First-principles data

According to r2SCAN, TiNiSi₄ in Amm2, #38 (at 5 gigapascals) (remark: doubtful: the average over energy may be far from the value at the Fermi level itself, and can even change the other way) has a density of states within about 0.2 eV of the Fermi energy of 0.511 states/eV per atom. At the PBEsol level, CoCu₂Ga in P4mm, #99 shows a density of states within about 0.2 eV of the Fermi energy of 0.531 states/eV per atom, a mean Fermi speed of 3.753 10⁵ m/s, a spin polarization around the Fermi energy of 9.82 % and a maximum local spin moment of 0.279 μB. According to PBE, In₂B₂P₃As in Pmm2, #25 has a density of states within about 0.2 eV of the Fermi energy of 0.074 states/eV per atom. At the revPBE level, CaHf₂Pb₂ in P4/nmm, #129 (in the unit cell of CaTi₂Pb₂) shows a density of states within about 0.2 eV of the Fermi energy of 0.835 states/eV per atom. According to r2SCAN, Li2CuSb in Fm-3m has a density of states within about 0.2 eV of the Fermi energy of 0.296 states/eV per atom and a mean Fermi speed of 6.344 10⁵ m/s. According to PBE, CuZr in Cm, #8 (+2% equibiaxial strain in (100), other strain components zero) has a density of states within about 0.2 eV of the Fermi energy of 1.085 states/eV per atom. According to PBEsol, IrCo₂Pt in C2/m, #12 (ε_biax = +1% in the (001) plane) has a density of states within about 0.2 eV of the Fermi energy of 1.274 states/eV per atom, a mean Fermi speed of 3.106 10⁵ m/s, a spin polarization around the Fermi energy of -29.39 %, a maximum local spin moment of 1.768 μB, a strain energy of 3.434 meV atom⁻¹ and a direction-averaged in-plane stress σ_ip (positive for tension) of 4.340 GPa. According to PBE, RuRh in R3̄m, #166 (-2.25% equibiaxial strain in (112̄0), other strain components zero) (remark: doubtful: the average over energy may be far from the value at the Fermi level itself, and can even change the other way) has a density of states within about 0.2 eV of the Fermi energy of 1.004 states/eV per atom. At the WC level, InGaNAs in R3m shows a density of states within about 0.2 eV of the Fermi energy of 0.113 states/eV per atom. At the r2SCAN level, rock salt yttrium antimonide shows a density of states within about 0.2 eV of the Fermi energy of 0.110 states/eV per atom, a G_H of 39.80 GPa, an E_VRH of 98.79 GPa, an elastic constant C11 of 151.4 GPa, an elastic constant C12 of 19.68 GPa and an elastic constant C44 of 28.05 GPa. At the LAK level, TiNbC₂ in R3̄m, #166 shows a density of states within about 0.2 eV of the Fermi energy of 0.277 states/eV per atom. According to r2SCAN, Th₂Pd in I4/mcm, #140 has a density of states within about 0.2 eV of the Fermi energy of 0.986 states/eV per atom. According to PBE+D3(BJ), TiSnNbS₆ in Cm, #8 (in the unit cell of TiSnNbSe₆) (remark: doubtful) has a density of states within about 0.2 eV of the Fermi energy of 0.356 states/eV per atom. According to PBE, Ge₃C in P3m1, #156 (ε_biax = -0.8% in the (0001) plane) has a density of states within about 0.2 eV of the Fermi energy of 0.203 states/eV per atom, a strain energy of 1.400 meV atom⁻¹ and a direction-averaged in-plane stress σ_ip (positive for tension) of -1.408 GPa. According to PW91, PtPd₂NiSi₄ in P4mm, #99 (ε_biax = -1.2% in the (001) plane) (remark: doubtful: the k-mesh, or the interpolation on it, may be too coarse) has a density of states within about 0.2 eV of the Fermi energy of 0.270 states/eV per atom. At the LDA level, Nb₂CN in P4/mmm, #123 (ε_biax = -1% in the (001) plane) shows a density of states within about 0.2 eV of the Fermi energy of 0.434 states/eV per atom and a mean Fermi speed of 7.751 10⁵ m/s.